Crystal & Space group & Method & Result \\
\hline
GeTaF7 & P21 & r2SCAN+rVV10 & principal component of the electric field gradient at the germanium site -11.1 ×10²¹ V/m²; electric field gradient asymmetry η at the germanium nucleus 0.15; Ge NQCC (absolute value) 52.7 MHz; position of the highest-frequency peak in the germanium NQR spectrum 8.76 MHz; principal component of the electric field gradient at the tantalum site 29.0 ×10²¹ V/m²; electric field gradient asymmetry η at the tantalum nucleus 0.52 \\
Ca2PtZn3Ga4 & P-4m2 & DFT-r2SCAN & average atomic basin volume of calcium from Bader analysis 14.2 Å3; average atomic basin volume of platinum from Bader analysis 25.7 Å3; average atomic basin volume of zinc from Bader analysis 18.3 Å3; average atomic basin volume of gallium from Bader analysis 19.6 Å3 \\
RuCo4Mn5 & No. 123 & DFT-r2SCAN & net spin moment 1.95 Bohr magnetons per atom \\
C8H9BrOS & No. 2 & r2SCAN+rVV10 shifted to the HSE06 gap & refractive index at 589 nm in a direction 16° from the a axis 1.74; refractive index n for 589 nm light polarised at 35° to the c axis 1.77; index of refraction at 37° to the b-axis for a wavelength of 589 nm 1.83 \\
GaSe2H & No. 33 & DFT-r2SCAN & convex hull distance ΔE_hull 13 meV/atom; cohesive energy per atom 2.99 eV/atom; crystallographic density D_x 4.20 g/cm^3 \\
MnNiRhAl & F-43m & DFT-r2SCAN & shortest Mn–Rh bond length 2.56 angstrom; shortest Ni–Al bond length 2.56 angstrom \\
Zr2NbMoC4 & R3m & DFT-r2SCAN & plasma energy 3.62 eV; rms band velocity at the Fermi level 4.69 ×10⁵ m/s; electrical resistivity times electron MFP 18.9 ×10⁻¹⁶ Ω m²; smallest principal plasma frequency 3.55 eV; ω_p,max 3.66 eV; resistivity–mean free path product along the best axis 17.9 ×10⁻¹⁶ Ω m² \\
CoSmC2 & No. 38 & DFT-r2SCAN & R at λ = 450 nm 40 %; R at λ = 550 nm 35 %; R at λ = 633 nm 33 %; R at λ = 650 nm 34 % \\